{"compound": "TiCuLu2O6", "space_group": "P2_1/c", "method": "r²SCAN+U", "D_calc [g cm⁻³]": 8.34, "energy relative to the most stable decomposition products [meV atom⁻¹]": 29}
{"compound": "NaBTeO5", "space_group": "C2/c", "method": "r2SCAN meta-GGA", "D_calc [g cm⁻³]": 4.93, "energy relative to the most stable decomposition products [meV atom⁻¹]": 59, "cohesive energy (E_coh) [eV atom⁻¹]": 4.66}
{"compound": "Li2Mg4GeAs2", "space_group": "P-3m1", "method": "r2SCAN meta-GGA", "D_calc [g cm⁻³]": 3.02, "energy relative to the most stable decomposition products [meV atom⁻¹]": 10, "cohesive energy (E_coh) [eV atom⁻¹]": 2.88}
{"compound": "SrYb2F6", "space_group": "P-3m1", "method": "DFT (PBE)", "D_calc [g cm⁻³]": 6.49, "energy relative to the most stable decomposition products [meV atom⁻¹]": 4, "cohesive energy (E_coh) [eV atom⁻¹]": 5.07, "DOS(EF) [per eV per atom]": 0.47}